First-principles data

Formula; Symmetry; Functional; Result
Ca₃Fe₂N₄; Imm2, orthorhombic; r²SCAN; "average Ca vibrational frequency ωav 199 1/cm; average Fe vibrational frequency ωav 285 1/cm; average N vibrational frequency ωav 455 1/cm"
aragonite-type LaBO₃; -; r²SCAN; "average La vibrational frequency ωav 133 1/cm; average B vibrational frequency ωav 908 1/cm; average O vibrational frequency ωav 461 1/cm"
Ag₂C₂O₅; P1, triclinic; r²SCAN; "average Ag vibrational frequency ωav 76 1/cm; average C vibrational frequency ωav 954 1/cm; average O vibrational frequency ωav 503 1/cm"
Sr₃W₂O₉; C2/c, monoclinic; r²SCAN; "average Sr vibrational frequency ωav 126 1/cm; average W vibrational frequency ωav 196 1/cm; average O vibrational frequency ωav 434 1/cm"
TaRhGe; Pnma; r²SCAN; "average Ta vibrational frequency ωav 119 1/cm; average Rh vibrational frequency ωav 177 1/cm; average Ge vibrational frequency ωav 227 1/cm"
Ba₄Mn₃ScO₁₂; R3̄m, rhombohedral; r2SCAN+U; "average Ba vibrational frequency ωav 99 1/cm; average Mn vibrational frequency ωav 317 1/cm; average Sc vibrational frequency ωav 240 1/cm; average O vibrational frequency ωav 392 1/cm"
Ag2GaAlTe4; I-4; r2SCAN+rVV10; "average Ag vibrational frequency ωav 80 1/cm; average Ga vibrational frequency ωav 161 1/cm; average Al vibrational frequency ωav 280 1/cm; average Te vibrational frequency ωav 111 1/cm"
MgCdTeSe; R3m; r2SCAN+rVV10; "average Mg vibrational frequency ωav 222 1/cm; average Cd vibrational frequency ωav 102 1/cm; average Te vibrational frequency ωav 110 1/cm; average Se vibrational frequency ωav 130 1/cm"
MgSn₄Te₅; R3̄m, rhombohedral; r2SCAN+rVV10; "average phonon frequency 88 1/cm; first-moment Debye temperature 168 K; width of the largest phonon bandgap 0 1/cm; zero-point vibrational energy 16.3 meV per atom; constant-volume specific heat capacity at 298 K 0.216 J/g·K"
YPd₃S₄; Pm3̄n, cubic; r²SCAN; "average Y vibrational frequency ωav 95 1/cm; average Pd vibrational frequency ωav 135 1/cm; average S vibrational frequency ωav 268 1/cm"
Bi₂Ge₃Te₆; R3m, rhombohedral; r2SCAN+rVV10; "average Bi vibrational frequency ωav 70 1/cm; average Ge vibrational frequency ωav 118 1/cm; average Te vibrational frequency ωav 92 1/cm"
Ba4Cu3ScO9; Pm-3n; r²SCAN; "average phonon frequency 269 1/cm; first-moment Debye temperature 516 K; width of the largest phonon bandgap 92 1/cm; zero-point vibrational energy 50.0 meV per atom; constant-volume specific heat capacity at 298 K 0.388 J/g·K"
Ca₂CuO₂Cl₂; I4/mmm, tetragonal; r²SCAN; "average Ca vibrational frequency ωav 181 1/cm; average Cu vibrational frequency ωav 229 1/cm; average O vibrational frequency ωav 374 1/cm; average Cl vibrational frequency ωav 154 1/cm"
BaSrLaWO₆; P1̄, triclinic; r2SCAN+U; "average Ba vibrational frequency ωav 101 1/cm; average Sr vibrational frequency ωav 111 1/cm; average La vibrational frequency ωav 146 1/cm; average W vibrational frequency ωav 178 1/cm; average O vibrational frequency ωav 359 1/cm"
Ga4SnO7; Pmn21; r²SCAN; "average Ga vibrational frequency ωav 248 1/cm; average Sn vibrational frequency ωav 122 1/cm; average O vibrational frequency ωav 460 1/cm"
Cu₆TiMoSe₈; P4̄2m, tetragonal; r²SCAN; "average Cu vibrational frequency ωav 140 1/cm; average Ti vibrational frequency ωav 289 1/cm; average Mo vibrational frequency ωav 224 1/cm; average Se vibrational frequency ωav 161 1/cm"
orthorhombic LaCrO₃; -; r2SCAN+U; "average La vibrational frequency ωav 131 1/cm; average Cr vibrational frequency ωav 327 1/cm; average O vibrational frequency ωav 413 1/cm"
CeHf₃O₈; P1, triclinic; r²SCAN; "average Ce vibrational frequency ωav 173 1/cm; average Hf vibrational frequency ωav 157 1/cm; average O vibrational frequency ωav 436 1/cm"
Sn₂O(CN₂); Pccn, orthorhombic; r²SCAN; "average Sn vibrational frequency ωav 119 1/cm; average C vibrational frequency ωav 844 1/cm; average O vibrational frequency ωav 393 1/cm; average N vibrational frequency ωav 547 1/cm"
ZrSiS; P4/nmm, tetragonal; r²SCAN; "average phonon frequency 256 1/cm; first-moment Debye temperature 491 K; width of the largest phonon bandgap 0 1/cm; zero-point vibrational energy 47.6 meV per atom; constant-volume specific heat capacity at 298 K 0.432 J/g·K"
CuMg2(AsO4)2; P-1; r²SCAN; "average Cu vibrational frequency ωav 208 1/cm; average Mg vibrational frequency ωav 321 1/cm; average As vibrational frequency ωav 332 1/cm; average O vibrational frequency ωav 482 1/cm"
PdPS; Pbcn, orthorhombic; r2SCAN+rVV10; "average Pd vibrational frequency ωav 160 1/cm; average P vibrational frequency ωav 361 1/cm; average S vibrational frequency ωav 288 1/cm"
In₄SbAs₃; P4̄3m, cubic; r2SCAN+rVV10; "average phonon frequency 138 1/cm; first-moment Debye temperature 265 K; width of the largest phonon bandgap 0 1/cm; zero-point vibrational energy 25.7 meV per atom; constant-volume specific heat capacity at 298 K 0.237 J/g·K"
Sr₁₁Ir₄O₂₄; I4₁/a, tetragonal; r²SCAN; "average phonon frequency 298 1/cm; first-moment Debye temperature 571 K; width of the largest phonon bandgap 61 1/cm; zero-point vibrational energy 55.3 meV per atom; constant-volume specific heat capacity at 298 K 0.375 J/g·K"